First-principles data

Within r2SCAN+rVV10, a freestanding (0001)-oriented film of wurtzite AlN (P63mc, 4 cation layers thick) (2×2 cell, with 3 × (OH⁻ added on the positive face and H⁺ added on the negative face) per 33 Å² cell) (remark: not checked against measurements) is found to have an in-plane surface stress τ in the direction of the 6.20 Å cell vector (positive in tension) of 3.17 N/m, a surface stress in the in-plane direction orthogonal to the 6.20 Å edge of the surface cell (positive values tensile) of 2.53 N/m and a magnitude of the shear component of the surface stress along the 6.20 Å axis of 0.56 N/m.